First-principles data

Compound & Symmetry & Case & Functional & Remark & Result \\
\hline
NbAl3 & I4/mmm & interstitial S, most stable site, S next to 3 Al and 2 Nb, S taken from H2S with release of H2 & r2SCAN+rVV10 on rescaled r2SCAN geometries & not checked against measurements & E$_{sol}$ (no ZPE) 3.92 eV; solution energy including r2SCAN zero-point energy 3.87 eV \\
TiSi & Pnma & Br interstitial defect (Br$_{\mathrm{i}}$), lowest-energy site, Br referenced to gas-phase Br$_2$ & RPBE on rescaled r2SCAN geometries & not checked against measurements; the lowest interstitial has a host atom off its site, which may take a high barrier to reach; in the undisturbed crystal it would dissolve less, bind to vacancies more strongly and perhaps move faster; the small cell strains the interstitial, raising its energy & E$_{sol}$ (no ZPE) 6.47 eV; solution energy including r2SCAN zero-point energy 6.50 eV \\
Nb$_4$N$_3$ & I4/mmm & Na atom occupying a Nb lattice site (Na$_{\mathrm{Nb}}$), most favorable crystallographically distinct site, rich conditions limited only by the pure elements or spontaneous vacancies, no other intermetallics or compounds included & RPBE on r2SCAN geometries & not checked against measurements & defect formation energy of dissolved Na, Nb-rich chemical potentials, bulk Na reference 1.41 eV; defect formation energy of dissolved Na, N-rich chemical potentials, bulk Na reference 0.04 eV \\
RhAl & Pm-3m & Ru on Al's site, rich limits set by the pure elements or spontaneous vacancies, ignoring other compounds & RPBE on r2SCAN geometries & not checked against measurements & defect formation energy of dissolved Ru, Rh-rich chemical potentials, bulk Ru reference 1.61 eV; defect formation energy of dissolved Ru, Al-rich chemical potentials, bulk Ru reference 3.20 eV \\